Calculated properties

CeRhGe (cerium rhodium germanide) [Pnma, #62] was studied in r²SCAN, where its interband ε2 (0.5 eV) equals 45, its interband ε2 (0.75 eV) equals 42, its interband ε2 (1 eV) equals 36, its interband ε2 (1.25 eV) equals 30, its interband ε2 (1.5 eV) equals 25 and its interband ε2 (2 eV) equals 20.
IrPd3In4 [P4/mmm] was studied in r²SCAN, where its interband ε2 (0.5 eV) equals 44, its interband ε2 (0.75 eV) equals 29, its interband ε2 (1 eV) equals 17, its interband ε2 (1.25 eV) equals 11, its interband ε2 (1.5 eV) equals 7.5 and its interband ε2 (2 eV) equals 9.4.